Simulation summary

At the r2SCAN level, intermetallic Pt$_8$AgAu (space group P2/m) shows an average nearest-neighbor distance at the 12-coordinate Pt site of 2.802 Å.

At the r2SCAN level, intermetallic CuPtAg$_4$ (space group C2/m) shows an average nearest-neighbor distance at the 12-coordinate Pt site of 2.825 Å.